We ran HSE06+BSE on CsPCl6 [F-43m, cubic] and found that its binding energy of the lowest zero-momentum exciton is 2.497 eV and its E_opt (first bright exciton) is 1.808 eV.